formula  system  theory  remark  segregation energy (from the interior of NiSi) [eV]  shift of the electron barrier (doped less clean) [eV]
Pd in place of Ni at the interface of NiSi(101) on Si(111)  0.97×10¹⁴ per cm²  r²SCAN  a nearly equal site gives another shift; an idealized interface; this method failed its lab check  -0.16  0.00